{"formula": "rhombohedral Sr2AsI", "sg": "No. 166", "case": "uniaxial strain ε = +1.5% along [1-100]", "xc": "DFT (PBEsol)", "calculated band gap [eV]": 1.33}